According to r2SCAN+rVV10, Ni2PdBr6 in P2/m, no. 10 (remark: the magnetic order is undecided) has a magnetization M of 0.44 μB/atom.

According to r2SCAN, MgMnFeOsO6 in R3 has a magnetization M of 0.30 μB/atom.

At the r2SCAN+rVV10 level, hexagonal V2N shows a magnetization M of 0.00 μB/atom.

At the r2SCAN level, Cs2SbF5 in I4mm, no. 107 shows a magnetization M of 0.00 μB/atom.